Simulation summary

crystal; space group; system; method; remark; result
Ga7Sb5As2; R3m, no. 160; 4 GPa; r2SCAN meta-GGA; -; lowest optical phonon at the zone centre (negative if imaginary) 28.89 cm⁻¹
Nb4Mo3Pt; Pmmm, no. 47; -; PBEsol+DMFT; -; "largest lasting moment of a d shell in the paramagnet 0.101 μB; largest instantaneous moment of a d shell 1.727 μB; mass enhancement of the quasiparticles 1.093"
LiB; P63/mmc, no. 194; fixed IrB cell; HSEsol; without LO-TO splitting; highest zone-center phonon 618 cm⁻¹
MoSi2-type Au2Al; -; biaxially strained by -0.5% in the (001) plane; PBEsol+SOC; -; lowest optical phonon at the zone centre (negative if imaginary) 92.31 cm⁻¹